Simulation summary

We ran PBEsol ΔSCF on HSE06 geometries on an As atom (bonded to 1 H at 1.55 Å and 2 Ga at 2.47 to 2.52 Å; 0.7 Å into the GaAs from the interface) in a stack of As-terminated GaAs(001)/Al2O3 heterostructure (remark: atoms' shifts narrowly missed their lab check; one small model of the interface) and found that its As 3d CLS vs. mean BE inside GaAs is 0.19 eV, its initial-state component of the arsenic 3d chemical shift from the mean peak position inside the GaAs is -0.03 eV and its final-state term of ΔEB(As 3d) relative to the mean line in the GaAs interior is 0.22 eV. We ran PBEsol ΔSCF on r2SCAN geometries on As on Ga's site next to N on As's site in zinc-blende GaAs in F-43m (charge 0, atom: As with 3 As at 2.49 Å and 1 N at 3.00 Å, part of the defect) (remark: such values missed their lab check; one k-point can split like atoms by about 0.3 eV; less sure, as charge may have moved towards the hole) and found that its binding-energy shift of the As 3d photoemission peak from its position in the defect-free material is 0.87 eV. When an As_Si-Ga_Si pair in quartz (SiO2) in P3_221, no. 154 (charge 0, atom: As with 4 O at 1.65 to 1.70 Å, part of the defect) is calculated with r2SCAN ΔSCF (remark: such values missed their lab check), the As 3d core-level shift with respect to As_Si in the +1 charge state is -1.35 eV, the initial-state component of the As 3d XPS chemical shift, referenced to arsenic substituting for silicon in the +1 charge state is -1.36 eV and the final-state contribution to the As 3d core-level shift relative to As on the Si site in charge state +1 is 0.01 eV. When an As_Si-Cl_i pair in Si (charge 0, atom: As with 6 Si at 2.37 to 2.94 Å and 1 Cl at 2.70 Å, part of the defect) is calculated with PBEsol ΔSCF on r2SCAN geometries (remark: such values missed their lab check; one k-point can split like atoms by about 0.3 eV), the As 3d core-level shift with respect to As_Si in the +1 charge state is -1.27 eV.